Computed values

[PBEsol] bare Ru(0001), band of the bend of CH bonded to two C and N (mixed with the rock of CH3 bonded to C; the lower in wavenumber of 2 such; 2 modes per cell) at the reacting site after the step SiH3(NiPr2) → SiH3* + NiPr2*, 1.0 nm² cell (remark: such values missed their lab check in r2SCAN+rVV10; the product may have lower forms): intensity-weighted centroid of the harmonic frequencies = 1191 cm^-1
[RPBE at r²SCAN's lattice] rocksalt magnesium oxide, H–Ti defect pair (H_i–Ti_Mg), charge +1, C3v symmetry, local vibrational mode: the 2nd highest of 2, 2-fold degenerate: harm. freq. = 1476 cm^-1
[rev-vdW-DF2] (10-10) face of AlN whose topmost Al atoms each carry one NH2 and whose topmost N atoms each carry one H, band of the wag of NH2 bonded to Al (mixed with the rock of NH2 bonded to Al; the higher in wavenumber of 2 such; one mode per cell) at the reacting site before the step N-H* + N-Hf(NH2)3* → (N)2Hf(NH2)2* + NH3 (earlier: HfCl4 binds at N-H and loses Cl as HCl, then NH3 replaces the grafted group's Cl with NH2, releasing HCl (three times)), cell covering 0.9 square nanometres: harm. freq. = 672 cm^-1
[rev-vdW-DF2] pristine Mo(110) slab, band of the antisymmetric deformation of CH3 bonded to N (the higher in wavenumber of 2 such; 2 modes per cell) at the reacting site before the step NMe2* → MeN=CH2* + H* (earlier: NMe2 is adsorbed alone), cell covering 1.1 square nanometres (remark: such values missed their lab check in r2SCAN+rVV10): intensity-weighted centroid of the harmonic frequencies = 1431 cm^-1
[rev-vdW-DF2] pristine W(110) slab, band of the bend of NH bonded to C and two W (mixed with the bend of CH bonded to two C and W; the lower in wavenumber of 2 such; 2 modes per cell) at the reacting site after the step aniline → NHPh* + H* (aniline dissociates at a bond to H), cell covering 1.1 square nanometres (remark: such values missed their lab check in r2SCAN+rVV10; the product may have lower forms): intensity-weighted centroid of the harmonic frequencies = 618 cm^-1
[PBEsol] a-SiO2 with 4.1 surface OH sites per nm², band of the bend of CH bonded to two C and Hf (the 5th highest in wavenumber of 6 such; 2 modes per cell) at the reacting site before the step O-H* + (O)2Hf(C5H5)(NMe2)* → (O)3Hf(C5H5)* + HNMe2 (earlier: HfCp(NMe2)3 binds at O-H and loses NMe2 as HNMe2, then the grafted group loses NMe2 as HNMe2 to another O-H), cell covering 1.5 square nanometres (remark: such values missed their lab check in r2SCAN+rVV10; one small patch, and a learned potential made the glass): intensity-weighted centroid of the harmonic frequencies = 901 cm^-1
[PBEsol] bare Ir(111), band of the umbrella of CH3 bonded to Al and Ir (one mode per cell) at the reacting site before the step Cl* + AlMe2* → AlMe2Cl (earlier: AlMe2Cl monomer dissociates at its bond to Cl), 1.0 nm² cell (remark: such values missed their lab check in r2SCAN+rVV10): harm. freq. = 1183 cm^-1
[RPBE at r²SCAN's lattice] hafnia [Pca2_1], Si–N defect pair (Si_Hf–N_O), charge +1, at a 3-fold site of O, C1 symmetry, local vibrational mode: the 2nd highest of 3, mainly a stretch of O-Si (remark: its lab check passed, but had no case like this): harm. freq. = 843 cm^-1
[PBEsol] a-InGaZnO4 with 6.9 surface OH sites per nm², band of the O-H stretch of hydrogen-bonded OH bonded to Ga and In (one mode per cell) at the reacting site before the step O-H* + O-SiH2(NHtBu)* → (O)2SiH2* + tBuNH2 (earlier: SiH2(NHtBu)2 binds at O-H and loses NHtBu as tBuNH2), cell covering 1.2 square nanometres (remark: such values missed their lab check in r2SCAN+rVV10; one small patch, and a learned potential made the glass): harm. freq. = 2741 cm^-1
[r²SCAN+rVV10] bare Rh(111), band of the antisymmetric N-C stretch of CH3 bonded to N (mixed with the rock of CH3 bonded to N; the lower in wavenumber of 2 such; one mode per cell) at the reacting site before the step NMe2* + H* → HNMe2 (earlier: HNMe2 dissociates at a bond to H), 1.0 nm² cell (remark: such values missed their lab check in r2SCAN+rVV10): harm. freq. = 1019 cm^-1, harmonic wavenumber ν̃ of the deuterated analogue (D instead of H) = 798 cm^-1
[PBEsol at r²SCAN's lattice] diamond (carbon), C–Ge defect pair (C_i–Ge_C), charge +1, C1 but nearly Cs symmetry, local vibrational mode: the highest of 3 found about its light atoms, mainly a stretch of C-C: harm. freq. = 1865 cm^-1
[RPBE at r²SCAN's lattice] rutile germania [P4_2/mnm], N on the O site, charge -1, C2v symmetry, local vibrational mode: the only one (remark: its lab check passed, but had no case like this): harm. freq. = 994 cm^-1